Crystal & Symmetry & System & lab value & Theory & Remark & Result \\
\hline
Ag$_{3}$Co$_{5}$ & #44 & - & - & EAM (force field) & without LO-TO splitting & ω$_{max}$(Γ) 262 cm⁻¹ \\
InAu$_{3}$Sc$_{2}$ & #164 & neutral Au vacancy (V$_\text{Au}$) (next to 6 Au, 3 In and 5 Sc), 36-site supercell, all Δμ = 0 relative to the elemental phases & - & r2SCAN+SOC & doubtful: it includes the strain energy of another functional's geometry & E$_{form}$ 1.38 eV \\
GaCuMn & #187 & (11$\bar{2}$0) surface, slab thickness = 8.1 Å & - & HSEsol & - & magnetic moment 1.33 μ_B/atom \\
Pb$_{2}$SrTe$_{3}$ & #71 & - & - & GGA-PBEsol & - & E$_{f}$ -0.81 eV/atom \\
Cs4PtO4 & C2/m & (010) surface, 13.2 Å film & - & GGA-PBEsol & - & density of states within about 0.2 eV of the Fermi energy 1.222 states/eV per atom \\
AlPdMg$_{2}$ & #194 & - & - & GGA-PBEsol & - & density of states within about 0.2 eV of the Fermi energy 0.322 states/eV per atom \\
RuC$_{2}$ & #59 & - & - & GGA-PBEsol & - & density of states within about 0.4 eV of the Fermi energy 0.510 states/eV per atom; G$_{VRH}$ 105.5 GPa; VRH Young's modulus 270.9 GPa; VRH Poisson's ratio 0.284; longitudinal wave velocity of the polycrystalline aggregate 6.827 km s⁻¹; aggregate shear-wave velocity V$_{S}$ 3.747 km s⁻¹ \\
MgSrBa$_{2}$O & #123 & neutral antisite Ba on the Mg sublattice (Ba$_\text{Mg}$), 30-site supercell, all Δμ = 0 relative to the elemental phases & - & DFT-LDA & doubtful: it includes the strain energy of another functional's geometry & E$_{form}$ 1.00 eV \\
chalcopyrite AlAgTe$_{2}$ & - & Cd at the Ag position (Cd$_\text{Ag}$), 1-in-8 replacement & undoped AlAgTe2 (chalcopyrite, I-42d): band gap = 2.27 eV (direct) & HSE & - & calculated largest E$_{g}$ near the Fermi energy 1.815 eV; calculated energy of the lowest unoccupied state relative to the highest occupied state 0.000 eV \\
Ti3Ta2Ge3 & P63/mcm & neutral C interstitial, 32-atom cell & - & r²SCAN & - & density of states within about 0.4 eV of the Fermi energy 0.551 states/eV per atom \\
RhIrFeSc & #216 & - & - & r²SCAN & - & unit-cell edge length a 6.216 Å \\
RuSrPF & #129 & (100) surface, slab thickness = 8.0 Å & - & r²SCAN & - & surface formation energy 1.33 J/m2 \\
Co8Pd & I4/mmm & Fe substituting for Co (next to 10 Co and 2 Pd), 1 in 24 & - & r²SCAN & - & density of states within about 0.4 eV of the Fermi energy 0.782 states/eV per atom; spin polarization ratio near the Fermi energy -69.37 %; net spin magnetisation per cell 45.88 Bohr magnetons; largest local spin magnetic moment μ$_{spin}$ 2.920 Bohr magnetons \\
CdCa$_{2}$PSb & #36 & - & - & GGA-PBEsol & - & E$_{f}$ -0.87 eV/atom \\
MnHgO$_{3}$ & #148 & neutral O vacancy (V$_\text{O}$), supercell of 40 atoms & - & PBEsol+DMFT & - & long-time d-shell moment in the paramagnet (maximum over sites) 3.085 Bohr magnetons; largest instantaneous d-electron local moment 3.291 Bohr magnetons \\
CoFe$_{3}$Mo & #1 & - & - & r2SCAN+rVV10 & doubtful: it includes the strain energy of another functional's geometry & alloy formation enthalpy from the I4/m parent compounds MoFe$_{4}$ and MoCo$_{4}$ -39.44 meV per atom \\